At the HSE06-D3(BJ)//r2SCAN+rVV10 with a ωB97M-V cluster correction level, the etch step H2O2(g) → H2O (near the surface, with no covalent bond to it) + O (on the site's neighbour Si and a further Si), with the surface's Si-Si parted (the first reaction of H2O2 near the C-Si back bond of (*Si)2(*SiH)CH; C in place of the reacting Si atom) on H/Si(100)-(2×1) with H-Si-Si-H dimers (cell area 1.18 nm²) (remark: not checked against measurements) shows an energy of adsorption before reaction (negative = favourable) of -0.36 eV and an energy of reaction (infinitely separated reactants to product) of -5.76 eV.
At the r2SCAN+rVV10 level, the reaction O-H* + Mn(MeCp)(CO)3 → O-Mn(CO)3* + MeCpH (first ligand exchange) on α-cristobalite SiO2(101) with 4.9 single silanols per nm² (1.63 nm² cell) (remark: not checked against measurements) shows a ΔE_ads before reaction (negative if bound) of -0.81 eV, an E(separated products) − E(separated reactants) of 1.74 eV, a reaction energy from separated reactants to adsorbed products, before desorption of 0.93 eV and a product desorption energy of 0.81 eV.
According to HSE06-D3(BJ)//r2SCAN+rVV10, the etch step H(g) → H (on the site's neighbour Ge), with the surface's Ge-Ge parted (the first reaction of H• near the Ge-Ge back bond of (*Ge)2(*GeBr)GeBr) on Br/Ge(100)-(2×1) with Br-Ge-Ge-Br dimers (cell area 1.28 nm²) (remark: not checked against measurements) has an energy of adsorption before reaction (negative = favourable) of -0.04 eV and an energy of reaction (infinitely separated reactants to product) of -0.97 eV.